compound & case & method & remark & result \\
\hline
bare Cu(111) surface & ordered monolayer of the thiol C12H10S (R-SH → RS* + ½ H2, R = biphenyl-4-yl), 4.55 molecules/nm², 2 per cell & rev-vdW-DF2 & without the metal adatoms that real thiolates bind & mean number of bonds to the surface 3 per molecule; mean bond length from the molecule's S to the surface's Cu 2.34 Å \\
low-density amorphous InGaZnO₄ (5.24 g/cm³) & O atom (neighbours Ga at 1.85 Å (which has 3 O), Ga at 1.91 Å (4 O), In at 2.40 Å (5 O); 2.74 Å from the defect) at an O vacancy holding one H (charge 0; as H on metal; the missing O was bonded to 2 Ga and 1 Zn; nearest metals Ga at 1.7 Å, Ga at 1.8 Å, Zn at 3.1 Å, Zn at 3.4 Å and In at 3.8 Å) & HSE06 on r²SCAN geometries & a learned potential made the glass; this form is never the stable one in HSE06 & net s spin on the atom (in its PAW sphere) 0.006 electrons; net p spin on the atom (in its PAW sphere) 0.065 electrons \\
surface reaction CH₃C(C)CHC(CH₂)CH₂_ads → CH₃C(C)CC(CH₂)CH₂_ads + H_ads on single-crystal Ru(101̄5) & - & rev-vdW-DF2 & not checked against measurements & reaction energy (each species adsorbed separately) 0.06 eV \\
gaseous Ir(MeCp)(CO) & name: carbonyl(methylcyclopentadienyl)iridium & r²SCAN-D4//ωB97X-D3(BJ) & the singlet is spin-contaminated, so the true gap may differ much; a ground state's spin is unsure & electronic energy of the singlet relative to the triplet 0.08 eV \\